formula, symmetry, system, method, remark, result
Pt16GaCu15, R-3m, -, DFT (LDA), -, density of states within about 0.4 eV of the Fermi level 0.501 states/eV per atom
La4Bi3Te, I4/mmm, "Pb substituting for Bi (site 2 of 2), 6.67% Pb", DFT-HSE06, -, density of states within about 0.4 eV of the Fermi level 0.249 states/eV per atom
C11b Cr2Al, I4/mmm, "W substituting for Cr, 1 in 18", DFT-HSE06, -, density of states within about 0.4 eV of the Fermi level 0.472 states/eV per atom
9R-BaRuO3, R-3m, "Y substituting for Ba (site 2 of 2), 1 in 6", DFT (LDA), -, density of states within about 0.4 eV of the Fermi level 0.575 states/eV per atom
MgPdGa, P-6m2, "neutral Mg-on-Ga antisite, 36-atom cell", DFT-HSE06, -, density of states within about 0.4 eV of the Fermi level 0.260 states/eV per atom
B2 Co1 Fe1 La1, I-4m2, "neutral Co_B center, 25-atom supercell", DFT-PBEsol, "doubtful: the average over energy may be far from the value at the Fermi level itself, and can even change the other way", density of states within about 0.4 eV of the Fermi level 0.835 states/eV per atom
Pt4CuAl7, R3m, "neutral O interstitial, 48-atom cell", BEEF-vdW, -, density of states within about 0.4 eV of the Fermi level 0.380 states/eV per atom
C4 Co1 Ru1 Sc2, P-4m2, -, optB88-vdW, -, density of states within about 0.4 eV of the Fermi level 0.512 states/eV per atom
Ge2 Mo2 Si8 W3, C2/m, -, r²SCAN+SOC, -, density of states within about 0.4 eV of the Fermi level 0.116 states/eV per atom
Al1 As3 B3 P1, Pm, "neutral P_Al center, 32-atom supercell", DFT-r2SCAN, -, density of states within about 0.4 eV of the Fermi level 0.083 states/eV per atom
La2AgBi, P4/mmm, -, DFT-HSE06, -, density of states within about 0.4 eV of the Fermi level 0.708 states/eV per atom
Cu1 O1, P4_2/mmc, "Pb_Cu center, x_Pb = 5%", DFT (LDA), -, density of states within about 0.4 eV of the Fermi level 0.528 states/eV per atom
HfZrN, P3m1, -, DFT-PBEsol, -, density of states within about 0.4 eV of the Fermi level 0.747 states/eV per atom
Si3 Sn1, C2/m, "Ga_Sn center, x_Ga = 25%", DFT-PBEsol, -, density of states within about 0.4 eV of the Fermi level 0.119 states/eV per atom
O5 Si1 V2, I4_1/amd, "Ge_Si center, 1/4 substitution", DFT-PBEsol, "doubtful: the moment doesn't fit the electron count, so bands are partly filled on this k-mesh", density of states within about 0.4 eV of the Fermi level 0.587 states/eV per atom; spin polarisation near the Fermi level 77.15 %; net spin moment of the cell 13.8 μB; largest spin moment on one atom 1.429 μB
Ba1 Ge1 Pd3, Imma, "Ga_Ge center, 1/6 substitution", rev-vdW-DF2, -, density of states within about 0.4 eV of the Fermi level 0.390 states/eV per atom
Si1 Y3, Pnma, -, mBEEF, -, density of states within about 0.4 eV of the Fermi level 1.058 states/eV per atom
Pt3 Se1 Te5, P31m, -, WC, -, density of states within about 0.4 eV of the Fermi level 0.372 states/eV per atom
Ce1 Ni2 Si2, I4/mmm, "neutral V_Ce center, 25-atom supercell", r²SCAN+rVV10, -, density of states within about 0.4 eV of the Fermi level 1.382 states/eV per atom
Mg3Ni2Ga, Fd-3m, -, HSEsol, -, density of states within about 0.4 eV of the Fermi level 0.329 states/eV per atom
CaNbSi2O7, C2, "neutral O vacancy (site 1 of 4), 33-atom cell", DFT-r2SCAN, -, density of states within about 0.4 eV of the Fermi level 0.551 states/eV per atom
Ba2 Ga3 Si1, P-6m2, "neutral V_Ga center (site 1 of 3), 24-atom supercell", rMGGAC, -, density of states within about 0.4 eV of the Fermi level 0.468 states/eV per atom
Pd5 Se1 Sn1, P4/mmm, "neutral V_Se center, 28-atom supercell", HISS, -, density of states within about 0.4 eV of the Fermi level 0.325 states/eV per atom
Al6 Co1 Ru5, P4/mmm, "neutral Co_Ru center (site 2 of 3), 24-atom supercell", DFT-r2SCAN, -, density of states within about 0.4 eV of the Fermi level 0.650 states/eV per atom
Nb8 Ta1 Ti2, C2/m, -, DFT-HSE06, -, density of states within about 0.4 eV of the Fermi level 1.192 states/eV per atom
SrZn2GeSi, I4mm, "neutral Ge-on-Si antisite, 25-atom cell", optB88-vdW, -, density of states within about 0.4 eV of the Fermi level 0.216 states/eV per atom
Nb1 S8 V2 W1, P3m1, "neutral O_i center, 36-atom supercell", HSE06+D3(BJ), -, density of states within about 0.4 eV of the Fermi level 0.099 states/eV per atom; spin polarisation near the Fermi level -32.56 %; net spin moment of the cell 8.785 μB; largest spin moment on one atom 1.160 μB
AlB2-type CrB2, P6/mmm, "Al_Cr center, x_Al = 25%", PBEsol+SOC, -, "density of states within about 0.4 eV of the Fermi level 0.497 states/eV per atom; net spin moment of the cell 3.563 μB; largest spin moment on one atom 1.225 μB; largest orbital moment on one atom, in size 0.018 μB"
Au1 Ba1 Ge2 Pd1, Cmme, "Sr_Ba center, 1/6 substitution", rev-vdW-DF2, -, density of states within about 0.4 eV of the Fermi level 0.501 states/eV per atom
Co6Ni7Cu, P3m1, "Zn substituting for Co (site 1 of 6), 16.7% Zn", BLYP, -, density of states within about 0.4 eV of the Fermi level 1.198 states/eV per atom; spin polarisation near the Fermi level -58.92 %; net spin moment of the cell 11.94 μB; largest spin moment on one atom 1.762 μB
C2 Mo1 W3, P2/m, "neutral H_i center, 36-atom supercell", DFT-PBEsol, -, density of states within about 0.4 eV of the Fermi level 0.501 states/eV per atom
Ag2 Ge1 Sn3 Te6, P-1, -, HISS, -, density of states within about 0.4 eV of the Fermi level 0.282 states/eV per atom